Task: estimate the PBEsol result for Rb₂TeCl₃Br₃ (R3m) (on the lattice of K2TeCl3Br3).
Answer: mean distance to the nearest neighbour 2.831 Å and mean distance from the Rb site to its 12 nearest neighbours 3.661 Å

Task: estimate the PBE result for PbAl₂SrO₆ (P4/mmm) (on the lattice of BaAl2PbO6).
Answer: mean distance to the nearest neighbour 2.085 Å and mean distance from the Sr site to its 12 nearest neighbours 2.750 Å

Task: estimate the rev-vdW-DF2 result for Ge2As2Te5 (P-3m1) (+1.5% uniaxial strain along [11-20], other dimensions held).
Answer: mean distance to the nearest neighbour 2.916 Å, shortest distance from As to its first shell of neighbours 2.854 Å and longest distance from As to its first shell of neighbours 3.044 Å

Task: estimate the PBEsol result for phenacite-type trigermanium tetranitride (+1.5% uniaxial strain along [1-100], other dimensions held).
Answer: mean distance to the nearest neighbour 1.844 Å, shortest distance from Ge to its first shell of neighbours 1.843 Å and longest distance from Ge to its first shell of neighbours 1.862 Å

Q: What does PBE+D3(BJ) give for Sn₂TiS₆ (P3̄m1) (+2.4% biaxial strain in the (0001) plane, other dimensions held)?
A: The mean distance to the nearest neighbour is 2.550 Å, the shortest distance from Ti to its first shell of neighbours is 2.483 Å and the longest distance from Ti to its first shell of neighbours is 2.483 Å.

Q: What does PBEsol give for C₅Si₇ (P3m1) (+5.4% shear strain between [1-100] and [0001])?
A: The mean distance to the nearest neighbour is 1.850 Å, the shortest distance from Si to its first shell of neighbours is 1.883 Å and the longest distance from Si to its first shell of neighbours is 1.941 Å.

Q: What does PBEsol give for ZrVCo₄Si₄ (C2/m) (on the lattice of Co4HfZrSi4)?
A: The mean distance to the nearest neighbour is 2.338 Å and the mean distance from the V site to its 16 nearest neighbours is 2.933 Å.

Task: estimate the PBEsol result for ZrSiC2 (R3m) (on the lattice of NbSiC2).
Answer: mean distance to the nearest neighbour 1.923 Å and mean distance from the Zr site to its 4 nearest neighbours 2.100 Å

Task: estimate the PBEsol result for fluorite-type PtAl2 (Fm-3m) (on the lattice of PtGa2).
Answer: mean distance to the nearest neighbour 2.569 Å and mean distance from the Al site to its 4 nearest neighbours 2.569 Å

Q: What does PBEsol give for MoTiN₂ (P3̄m1) (on the lattice of ZrMoN2)?
A: The mean distance to the nearest neighbour is 2.222 Å and the mean distance from the Ti site to its 6 nearest neighbours is 2.212 Å.

Task: estimate the rev-vdW-DF2 result for MoWSe₂Te₂ (Pm) (+2% uniaxial strain along [100], other dimensions held).
Answer: mean distance to the nearest neighbour 2.650 Å, shortest distance from Se to its first shell of neighbours 2.539 Å and longest distance from Se to its first shell of neighbours 2.709 Å

Task: estimate the PBEsol result for manganese(II) aluminate spinel (on the lattice of MnFe2O4).
Answer: mean distance to the nearest neighbour 1.924 Å and mean distance from the Al site to its 6 nearest neighbours 1.915 Å

Task: estimate the PBE result for CdHg2ZnS4 (Cm) (+4.5% shear strain between [010] and [100]).
Answer: mean distance to the nearest neighbour 2.467 Å, shortest distance from S to its first shell of neighbours 2.358 Å and longest distance from S to its first shell of neighbours 2.617 Å

Q: What does PBEsol give for Heusler SnTiRu₂ (on the lattice of Ru2FeSn)?
A: The mean distance to the nearest neighbour is 2.662 Å and the mean distance from the Ti site to its 8 nearest neighbours is 2.662 Å.

Task: estimate the PBE result for rock-salt manganese monotelluride (Fm3̄m) (on the lattice of CrTe).
Answer: mean distance to the nearest neighbour 2.861 Å and mean distance from the Mn site to its 6 nearest neighbours 2.861 Å

Task: estimate the PBE result for Fe₂Cr₂C (P4/mmm) (+2% uniaxial strain along [001], other dimensions held) (remark: doubtful).
Answer: mean distance to the nearest neighbour 2.016 Å, shortest distance from Cr to its first shell of neighbours 1.956 Å and longest distance from Cr to its first shell of neighbours 2.686 Å

Task: estimate the r2SCAN result for Hg2TeS (Cm) (remark: doubtful).
Answer: mean distance to the nearest neighbour 2.640 Å and lattice constant b 13.20 Å

Task: estimate the LDA result for MgZnSn2O6 (R3) (on the lattice of MgZnGe2O6).
Answer: mean distance to the nearest neighbour 1.914 Å and mean distance from the Sn site to its 6 nearest neighbours 1.998 Å

Q: What does PBE give for a 2D form of Sb₂Se₃ (diantimony triselenide)?
A: The mean distance to the nearest neighbour is 2.695 Å, the height between the outermost atoms is 5.860 Å, the lattice constant a is 4.036 Å, the lattice constant b is 10.51 Å and the mean distance from the Se site to its first shell of neighbours is 2.748 Å.

Q: What does PBEsol give for ordered Ga₀.₈Al₀.₂P (I4̄) (on the lattice of Ga4AlAs5)?
A: The mean distance to the nearest neighbour is 2.453 Å and the mean distance from the P site to its 4 nearest neighbours is 2.454 Å.

Q: What does PBEsol give for Mg3ZnO4 (Pm-3m) (+2.4% uniaxial strain along [111], other dimensions held)?
A: The mean distance to the nearest neighbour is 2.131 Å, the shortest distance from O to its first shell of neighbours is 2.131 Å and the longest distance from O to its first shell of neighbours is 2.131 Å.

Task: estimate the PBEsol result for Na₆AsPS₄Se₄ (P1) (+1% biaxial strain in the (001) plane, other dimensions held).
Answer: mean distance to the nearest neighbour 2.454 Å, shortest distance from S to its first shell of neighbours 2.056 Å and longest distance from S to its first shell of neighbours 2.200 Å

Task: estimate the r2SCAN result for NbPb₂ScO₆ (P4/mmm) (on the lattice of LuPb2NbO6).
Answer: mean distance to the nearest neighbour 2.183 Å and mean distance from the Sc site to its 6 nearest neighbours 2.114 Å

Task: estimate the PBE result for ordered Sn₀.₅Ge₀.₅O₂ (Cmmm) (+1.5% uniaxial strain along [100], other dimensions held).
Answer: mean distance to the nearest neighbour 1.969 Å, shortest distance from Ge to its first shell of neighbours 1.941 Å and longest distance from Ge to its first shell of neighbours 1.962 Å